Simulation summary

Ga2 Ge1 Se1 (space group I-42d, tetragonal)
functional: optB86b-vdW
formation energy: -0.28 eV per atom

Ga2 Mn3 O8 (space group C2/m, monoclinic)
functional: HSE
calculated least direct gap: 2.64 eV

Hf2NbAl (space group Cmcm)
functional: r²SCAN
magnetic moment: 0.00 μB per atom

Ag3 Cl2 F1 (space group I4/mmm, tetragonal)
functional: r²SCAN
shear modulus: 5 GPa
Young's modulus: 13 GPa